crystal, symmetry, method, magnetic moment [μB per atom]
Yb7As3, "P6_3mc, No. 186", r²SCAN, 0.26
β-V2O5, -, r2SCAN+U, 0.00